HfTiMn [Amm2] by DFT-r2SCAN => sizes of spin moments (with spin-orbit coupling, Hf) 0.35 μB, sizes of spin moments (with spin-orbit coupling, Ti) 0.71 μB, net spin moment (with spin-orbit coupling) 0.21 μB per formula unit
Ta3Pd2 [I4/mmm] by DFT-r2SCAN => electrons per atom (filled shells, Ta 5d) 3.9, band centre from the Fermi level (filled shells, Ta 5d) -2.29 eV, electrons per atom (filled shells, Pd 4d) 9.2, band centre from the Fermi level (filled shells, Pd 4d) -3.64 eV
Ca2BiSb [#160] by r2SCAN+rVV10 => field gradient Vzz (Bi) 122 ×10²¹ V/m², field gradient's asymmetry (Bi) 0.00, quadrupole coupling size (Bi) 1246 MHz, highest NQR line (Bi) 208 MHz, field gradient Vzz (Sb) 43.8 ×10²¹ V/m², field gradient's asymmetry (Sb) 0.00
CsCl2 [#139] by DFT-HSE06 => calculated band gap 3.23 eV